Simulation summary

FeLaNaH6 [F-43m] was studied in DFT (r2SCAN), where its shear modulus equals 40 GPa and its Young's modulus equals 99 GPa.

stannite CdCu2GeTe4 was studied in DFT (r2SCAN), where its shear modulus equals 23 GPa and its Young's modulus equals 59 GPa.

Cr4Sn3BP8O32 [Cm] was studied in r2SCAN+U, where its shear modulus equals 31 GPa and its Young's modulus equals 76 GPa.

Ca7HgHf12O32 [Cm] was studied in DFT (r2SCAN), where its shear modulus equals 48 GPa and its Young's modulus equals 128 GPa.

Within DFT (r2SCAN), Zr8C5 [R-3m] is found to have a shear modulus of 101 GPa and a Young's modulus of 249 GPa.

Within DFT (r2SCAN), Li2Ti3O7 (lithium trititanate) [P21/m] is found to have a shear modulus of 58 GPa and a Young's modulus of 147 GPa.

Al3Zr2 [Fdd2] was studied in DFT (r2SCAN), where its shear modulus equals 76 GPa and its Young's modulus equals 187 GPa.

V6SiC3 [P21/m] was studied in DFT (r2SCAN), where its shear modulus equals 123 GPa and its Young's modulus equals 316 GPa.

Within r2SCAN+rVV10, ThTe2Br2 [C2/m] is found to have a shear modulus of 11 GPa and a Young's modulus of 28 GPa.

Sr4Ni [Cmce] was studied in r2SCAN+rVV10, where its shear modulus equals 9 GPa and its Young's modulus equals 23 GPa.

CdAg2SiTe2S2 [C2] was studied in r2SCAN+rVV10, where its shear modulus equals 15 GPa and its Young's modulus equals 40 GPa.

Within DFT (r2SCAN), In2CuLiSe4 [I-4] is found to have a shear modulus of 19 GPa and a Young's modulus of 50 GPa.